Calculated properties

AlWMo intermetallic (space group I4mm) by DFT (PBE) → DOS near E$_{F}$ (about ±0.2 eV) 0.766 states/eV per atom, mean Fermi speed 3.546 10⁵ m/s
TaWTe$_{4}$ (tantalum tungsten telluride), 2D sheet, +1% in-plane biaxial strain by MS2 → DOS near E$_{F}$ (about ±0.2 eV) 0.635 states/eV per atom, strain energy 1.897 meV atom⁻¹, average in-plane stress σ$_{2D}$ (+ tensile, − compressive) 0.879 N/m
L12 TaCo$_{3}$ (space group Pm-3m), (110) in-plane biaxial strain of +0.75% by DFT (PBEsol) → DOS near E$_{F}$ (about ±0.2 eV) 0.991 states/eV per atom, mean Fermi speed 2.536 10⁵ m/s, strain energy 2.132 meV atom⁻¹, mean in-plane stress (negative in compression) 4.104 GPa
NiO (nickel(II) oxide), 2D sheet, +1% in-plane biaxial strain by DFT-LDA → DOS near E$_{F}$ (about ±0.2 eV) 0.950 states/eV per atom, degree of spin polarisation around E$_{F}$ -41.94 %, largest local magnetic moment (spin contribution) 0.801 Bohr magnetons
LuCuSn intermetallic (space group P6$_{3}$mc), (10-10) in-plane biaxial strain of +1.6% by vdW-DF-C09 → DOS near E$_{F}$ (about ±0.2 eV) 0.153 states/eV per atom, strain energy 5.174 meV atom⁻¹, mean in-plane stress (negative in compression) 2.562 GPa
CoBr2, sheet by optB88-vdW (remark: not the ground state) → DOS near E$_{F}$ (about ±0.2 eV) 1.188 states/eV per atom, degree of spin polarisation around E$_{F}$ -29.20 %, largest local magnetic moment (spin contribution) 2.224 Bohr magnetons
Hf$_{2}$Ti$_{3}$CN$_{4}$ (space group R-3m) by DFT (PBEsol) → DOS near E$_{F}$ (about ±0.2 eV) 0.360 states/eV per atom
Ni4SiGe3 (space group Pm), +1% uniaxial strain along [001] by AM05 → DOS near E$_{F}$ (about ±0.2 eV) 0.305 states/eV per atom
YAl2Si2 (space group P-3m1), +2.4% uniaxial strain along [1-100] by PW91 → DOS near E$_{F}$ (about ±0.2 eV) 0.316 states/eV per atom
LiCuH$_{2}$ (lithium copper hydride) (space group P4/mmm) by DFT (PBEsol) → DOS near E$_{F}$ (about ±0.2 eV) 0.068 states/eV per atom
La$_{2}$Au$_{4}$GaSb (lanthanum gold gallium antimonide) (space group R-3m), (10-10) in-plane biaxial strain of +2.4% by PW91 (remark: doubtful) → DOS near E$_{F}$ (about ±0.2 eV) 0.408 states/eV per atom
CoRhNiAl$_{3}$ intermetallic (space group P4mm) by r2SCAN meta-GGA → DOS near E$_{F}$ (about ±0.2 eV) 0.298 states/eV per atom, degree of spin polarisation around E$_{F}$ 23.27 %, largest local magnetic moment (spin contribution) 0.779 Bohr magnetons
Pt2BeSi (space group Fm-3m), on the lattice of Pt2BeGa by DFT (PBE) → DOS near E$_{F}$ (about ±0.2 eV) 0.460 states/eV per atom, mean Fermi speed 7.057 10⁵ m/s
Ir2Co3 (space group Immm), -0.75% biaxial strain in the (001) plane by r2SCAN meta-GGA → DOS near E$_{F}$ (about ±0.2 eV) 1.055 states/eV per atom, degree of spin polarisation around E$_{F}$ -35.27 %, largest local magnetic moment (spin contribution) 1.980 Bohr magnetons
MgZr3 (space group Pm-3m) by r2SCAN meta-GGA → DOS near E$_{F}$ (about ±0.2 eV) 1.050 states/eV per atom, mean Fermi speed 2.299 10⁵ m/s
ordered HgS$_{0.5}$Se$_{0.5}$ (space group R-3m), keeping the Cd$_{2}$SSe lattice by DFT (PBEsol) → DOS near E$_{F}$ (about ±0.2 eV) 0.469 states/eV per atom, mean Fermi speed 5.807 10⁵ m/s